compound & symmetry & system & theory & remark & result \\
\hline
Ba2ZnO2Cl2 & C2/m & - & r2SCAN & doubtful & hole mass (harmonic mean over directions) 3.226 m_e \\
Ga$_{2}$Te$_{5}$ & I4/m & strained +3.38% in shear between [001] and [100] & PBEsol & doubtful & hole mass (harmonic mean over directions) 0.292 m_e \\
AgPbSeF & P4/nmm & (001) in-plane biaxial strain of +2% & r2SCAN & - & hole mass (harmonic mean over directions) 0.590 m_e; energy relative to the unstrained cell 3.772 meV/atom; mean in-plane stress, positive in tension 1.520 GPa \\
C$_{7}$H$_{4}$F$_{2}$Se & P2$_{1}$/m & - & PBEsol+D3(BJ) & doubtful & hole mass (harmonic mean over directions) 7.090 m_e \\
Li$_{2}$CaGeSe$_{4}$ & I-42m & - & AM05 & - & hole mass (harmonic mean over directions) 0.531 m_e \\
tetragonal Sr$_{2}$NiWO$_{6}$ & - & +1% [001] uniaxial strain & r2SCAN & doubtful & hole mass (harmonic mean over directions) 0.764 m_e \\
GeSe$_{2}$ & P4$_{1}$2$_{1}$2 & strained +4.5% in shear between [100] and [001] & r2SCAN & - & hole mass (harmonic mean over directions) 0.693 m_e; median energy of the optical transitions 4.741 eV; energy relative to the unstrained cell 3.992 meV/atom; shear stress 1.018 GPa \\
Na$_{2}$InGaTe$_{4}$ & Amm2 & - & r2SCAN & doubtful & hole mass (harmonic mean over directions) 1.030 m_e \\